r2SCAN+rVV10 run on Mo(110) surface, no adsorbates or surface termination groups, reaction Et* + H* → C2H6 (ligand's removal by adsorbed hydrogen; following C2H6 → Et* + H*), A = 1.12 nm² per surface cell (remark: not checked against measurements) finished: net reaction energy to the desorbed, separated products = 1.23 eV, reaction energy with products still adsorbed = 0.90 eV, desorption energy of the gas-phase product = 0.32 eV
r2SCAN + T-matrix and Boltzmann transport run on 3C-silicon carbide, B in an interstitial position (Bᵢ), [defect] = 1×10²⁰ cm⁻³, q = +1, ignoring scattering from mobile carriers (remark: this method missed its lab check on dopants that give free carriers; the defect's scattering is probably a little low) finished: mean defect-induced phonon scattering rate at 2 THz = 0.087 ns⁻¹, mean defect-induced phonon scattering rate at 3 THz = 0.49 ns⁻¹, mean defect-induced phonon scattering rate at 4 THz = 1.9 ns⁻¹, mean defect-induced phonon scattering rate at 6 THz = 22 ns⁻¹, mean defect-induced phonon scattering rate at 8 THz = 110 ns⁻¹, mean defect-induced phonon scattering rate at 12 THz = 120 ns⁻¹
r2SCAN meta-GGA run on amorphous In-Ga-Zn oxide (In:Ga:Zn = 5:1:6), O atom (neighbours In at 2.07 Å (which has 5 O), In at 2.07 Å (5 O), In at 2.12 Å (5 O); 2.74 Å from the defect) at an O vacancy (charge +2; the missing O was bonded to 1 In, 1 Ga and 1 Zn; nearest metals Zn at 2.4 Å, Ga at 2.7 Å, In at 2.8 Å, Zn at 3.2 Å and Zn at 3.3 Å) (remark: such values missed their lab check; a learned potential made the glass) finished: ¹⁷O C_Q = 4.07 MHz, asymmetry η_Q of the quadrupole coupling tensor = 0.36
HSE06 on r2SCAN geometries run on amorphous form of InGaZnO₄, O atom (bonded to 2 Ga and 1 Zn; 3.09 Å from the defect) at an O vacancy (charge +2; the missing O was bonded to 2 Ga and 1 Zn; nearest metals Zn at 1.6 Å, Ga at 2.3 Å, Ga at 2.3 Å, Ga at 2.6 Å and Ga at 3.2 Å) (remark: such values missed their lab check; a learned potential made the glass; the sign means little, as η is near 1) finished: ¹⁷O C_Q = -4.21 MHz
PBEsol on HSE06 geometries run on film of SiO₂ on (001) Si₀.₅Ge₀.₅ fully strained to Si, model's 8 Ge atoms bonded to three Si and one Ge in the Si0.5Ge0.5 in a stack (remark: atoms' shifts narrowly missed their lab check; one small model of the interface; the alloy is an ordered stand-in) finished: mean Ge 2p chemical shift (initial state) from the average binding energy in the bulk-like Si₀.₅Ge₀.₅ region = -0.15 eV, lowest initial-state contribution to the germanium 2p chemical shift from the mean peak position inside the Si₀.₅Ge₀.₅ = -0.29 eV, Ge 2p core-level BE shift (initial state, highest value, relative to the mean inside the Si₀.₅Ge₀.₅) = -0.02 eV
r2SCAN meta-GGA run on interstitial H at the coincidence interface of C54 TiSi2(001) with Si-terminated 3C-SiC(111), 0.59 nm² per solute atom, 3:7 coincidence of surface unit cells, 10.7° in-plane rotation, strain in SiC of 1.6% and 1%, a-axis shortest and c-axis longest (remark: not checked against measurements; an idealized interface, with no sites tried inside the SiC; includes a transfer of charge that parted faces wouldn't have) finished: free-surface segregation energy (interstitial, bulk TiSi₂ reference, solute on the SiC fracture face, negative = binding) = -2.07 eV
transition-state theory on rev-vdW-DF2//r2SCAN+rVV10 run on OH-terminated α-cristobalite SiO₂(101), 4.9 single SiOH/nm², reaction O-AlMeCl* + H2O → O-AlCl(OH)* + CH4 (co-reactant's ligand exchange; following O-H* + AlMe2Cl → O-AlMeCl* + CH4; the grafted Al is bonded to one O and one OH of the surface), A = 1.63 nm² per surface cell (remark: r2SCAN+rVV10 missed its lab check on barriers) finished: log₁₀ of the first-order rate constant for reaction from the adsorbed state, in s⁻¹, at 400 °C = 4.7
RPBE//rev-vdW-DF2 run on reaction Pt(MeCp)(CH3)3* → Pt(MeCp)(CH3)2* + CH3* on Si-terminated PtSi(011) (axes b < a < c) (remark: this method puts whole depositions too far uphill) finished: ΔE of reaction with adsorbates at infinite separation = -2.16 eV
r2SCAN + spin-orbit coupling run on Li2AuBi (F-43m), r2SCAN structure (remark: the lattice has imaginary phonons at 295 K in one or more functionals) finished: v_F (Fermi-surface average) = 7.98 ×10⁵ m/s
HSE06 on r2SCAN+rVV10 geometries run on free-standing rutile (P42/mnm) TiO₂(110) slab with 4 cation layers, cell: 2×1, cell area: 38 Å², H₂O uptake: 1 per face per cell (remark: not checked against measurements; sensitive to the arrangement of H; the k-mesh can miss a band edge) finished: EA (bulk band edge, mean of both faces) = 3.70 eV
RPBE-D3//r2SCAN+rVV10 run on N2 adsorbed on hydroxylated wurtzite ZnO(10-10), with 3.0 terminal OH, 3.0 bridging OH and 3.0 H2O per nm², coverage 0.75 per nm², intact (remark: not checked against measurements) finished: binding energy to the surface (negative if bound) = -0.17 eV
r2SCAN+rVV10 run on La-doped layered hexagonal GaN (8.33% of cation sites, layers held flat), epitaxially strained to the (0001) plane of the wurtzite phase at 0% biaxial strain, single Ga₄₄La₄N₄₈ SQS (remark: not checked against measurements) finished: unit-cell dimension a = 3.248 Å, c-axis lattice constant = 5.338 Å